[r²SCAN+rVV10] substrate-free Hf0.5Zr0.5O2 film with a thickness of 8 cation layers, cut parallel to the (101) plane of the polar Pca21 crystal, polar axis c, Hf and Zr in alternate planes, with 1 × (F⁻ added on the positive face and H⁺ added on the negative face) per 37 Å² cell (remark: not checked against measurements): surface energy (mean of both faces, relative to the crystal and free HF at 0 K) = 1.36 J/m^2, formation energy relative to monoclinic P21/c bulk and gas-phase HF at 0 K = 430.0 meV per cation, parent-crystal ΔE vs. bulk monoclinic (P21/c) = 38.7 meV per cation, adsorption energy ΔE_ads of HF on the bare slab, normalized per pair of surface charges added (negative if stabilizing) = -3.878 eV
[HSE06 on r²SCAN+rVV10 geometries] vacuum-separated ZrO2 (001) slab containing 6 cation layers and constructed from the monoclinic structure (space group P21/c), with 1 NH3 taken up on each face per 27 Å² cell (remark: not checked against measurements): surface energy (mean of both faces, relative to the crystal and free NH3 at 0 K) = 0.78 J/m^2, formation energy relative to monoclinic P21/c bulk and gas-phase NH3 at 0 K = 217.6 meV per cation, binding energy per adsorbed NH3 relative to the pristine film (negative for favorable binding) = -1.168 eV
[PBEsol on r²SCAN+rVV10 geometries] substrate-free HfO2 film with a thickness of 12 cation layers, cut parallel to the (001) plane of the polar Pca21 crystal, polar axis c, 1×2 cell, with 1 × (O²⁻ added on the positive face and O²⁻ taken off on the negative face) per 52 Å² cell (remark: not checked against measurements): surface energy (mean of both faces) = 1.94 J/m^2, total energy relative to the bulk m-phase (P21/c) = 324.5 meV per cation, parent-crystal ΔE vs. bulk monoclinic (P21/c) = 60.0 meV per cation, vacuum level step across the film (positive-polarization side minus negative-polarization side) = -0.01 eV
[r²SCAN+rVV10] free-standing rutile (P42/mnm) TiO2(101) slab with 6 cation layers, 2×1 cell, with 5 H2O taken up on each face per 50 Å² cell (remark: this method missed its lab check): surface energy (mean of both faces, relative to the crystal and free H2O at 0 K) = -0.55 J/m^2, binding energy per adsorbed H2O relative to the pristine film (negative for favorable binding) = -1.253 eV
[rev-vdW-DF2] cubic cobalt monosilicide(210) surface in P213, outer planes as cut: Co/Si/Si/Co at depths of 0.0/0.1/0.2/0.3 Å (remark: not checked against measurements): surface energy = 2.96 J/m^2
[RPBE//rev-vdW-DF2] TaSi2 in P6422, (10-10) surface, outer planes as cut: Si2/Ta/Si2/Si at depths of 0.0/0.7/1.3/2.0 Å (remark: not checked against measurements): surface energy (at mid-range chemical potentials) = 2.06 J/m^2